{"compound": "Ta2NbIr", "space_group": "P4_2/mmc", "system": "neutral Ta_Ir, 32-atom supercell, elemental reference states", "method": "PET-OMat-S (machine-learned potential)", "defect formation enthalpy ΔH_f [eV]": 1.94}
{"compound": "Y3RhPd2InSn2", "space_group": "Cm", "system": "neutral Va_Pd, 27-atom supercell, elemental reference states", "method": "DFT-PBEsol", "defect formation enthalpy ΔH_f [eV]": 2.19}
{"compound": "Hf2TiTe6", "space_group": "R-3", "system": "neutral Cu_i, 36-atom supercell, elemental reference states", "method": "rVV10", "defect formation enthalpy ΔH_f [eV]": 0.52}
{"compound": "Sr2Au4Zn3Ga", "space_group": "P-4m2", "system": "neutral Ga_Au (site 2 of 3), 30-atom supercell, elemental reference states", "method": "DFT-r2SCAN", "defect formation enthalpy ΔH_f [eV]": 0.46}
{"compound": "HfWMo2Si8", "space_group": "Cmmm", "system": "neutral C_i, 24-atom supercell, elemental reference states", "method": "DFT-r2SCAN", "defect formation enthalpy ΔH_f [eV]": 2.78}
{"compound": "Ga6P2AsSb3", "space_group": "P1", "system": "neutral As_Ga (site 5 of 6), 24-atom supercell, elemental reference states", "method": "DFT-PBEsol", "defect formation enthalpy ΔH_f [eV]": 1.54}
{"compound": "Mo2S3Te", "space_group": "P2/m", "system": "neutral S_i, 24-atom supercell, elemental reference states", "method": "SCAN+rVV10", "remark": "doubtful: it includes the strain energy of another functional's geometry", "defect formation enthalpy ΔH_f [eV]": 1.26}
{"compound": "Ag2HgSnS3Te", "space_group": "Cm", "system": "neutral Va_Te, 32-atom supercell, elemental reference states", "method": "DFT-HSE06", "defect formation enthalpy ΔH_f [eV]": 0.94}
{"compound": "Ge8Si5C3", "space_group": "Cm", "system": "neutral Va_C (site 1 of 3), 48-atom supercell, elemental reference states", "method": "DFT-HSE06", "remark": "doubtful: it includes the strain energy of another functional's geometry", "defect formation enthalpy ΔH_f [eV]": -0.39}
{"compound": "Sc4P3Te", "space_group": "P6_3/mmc", "system": "neutral Va_Sc (3-fold site), 48-atom supercell, elemental reference states", "method": "DFT-HSE06", "remark": "doubtful: it includes the strain energy of another functional's geometry", "defect formation enthalpy ΔH_f [eV]": 3.74}
{"compound": "LaRh2P2", "space_group": "P3_221", "system": "neutral La_Rh (site 2 of 2), 30-atom supercell, elemental reference states", "method": "DFT-r2SCAN", "defect formation enthalpy ΔH_f [eV]": 2.95}
{"compound": "Ca3LaZn8", "space_group": "P3", "system": "neutral Va_Ca (next to 3 Ca, 1 La and 12 Zn), 36-atom supercell, elemental reference states", "method": "DFT-HSE06", "remark": "doubtful: it includes the strain energy of another functional's geometry", "defect formation enthalpy ΔH_f [eV]": 1.11}